Within MS-PBEl, trigonal intermetallic Fe2Zn3 [P-3m1] is found to have a DOS within ~0.2 eV of E_F of 0.541 states/eV per atom, a spin polarisation in the vicinity of the Fermi level of -27.54 % and a max. atomic spin moment m_s of 2.470 μB. Within r²SCAN+rVV10, tetragonal intermetallic Fe2Co [I4/mmm] (at 12 GPa) is found to have a DOS within ~0.2 eV of E_F of 0.382 states/eV per atom, an average band velocity magnitude at E_F of 5.682 10⁵ m/s, a spin polarisation in the vicinity of the Fermi level of -29.30 % and a max. atomic spin moment m_s of 2.860 μB.